First-principles data

| compound | system | functional | remark | result |
|---|---|---|---|---|
| OH-terminated SiO₂(101) (α-cristobalite, single silanols, 4.9 OH nm⁻²) | etch step (*O)Si(CH3)3 + H2O(g) → *OH + Si(CH3)3(OH)(g) (H2O breaking the last Si-O back bond), 1.63 nm² supercell | HSE06-D3(BJ)//r2SCAN+rVV10 | not checked against measurements | pre-reaction adsorption energy (negative = favorable) -0.63 eV; relative energy of the separated products (separated reactants = 0) 0.52 eV; reaction energy from separated reactants to adsorbed products -0.44 eV; E_des of the gaseous product 0.96 eV |
| Si(100)-(2×1), with one OH and one H on each dimer, and every OH on the same side of the row | reaction O-H* + SiH3(NiPr2) → O-SiH3* + HNiPr2 (first ligand exchange), 1.18 nm² cell | HSE06-D3(BJ)//r2SCAN+rVV10 with a ωB97M-V cluster correction | not checked against measurements | adsorption energy prior to reaction (negative values indicate binding) -0.71 eV; ΔE from infinitely separated reactants to infinitely separated products -0.81 eV; reaction energy from isolated reactants to adsorbed products (before desorption) -1.21 eV; energy of desorption of the volatile reaction product 0.40 eV |